{"formula": "Hf2TiNi2Rh2As4", "sg": "#6", "xc": "HSE06", "calculated band-gap energy [eV]": 0.0}
{"formula": "C18H42N4O4", "sg": "#2", "xc": "r²SCAN+rVV10", "calculated band-gap energy [eV]": 6.0}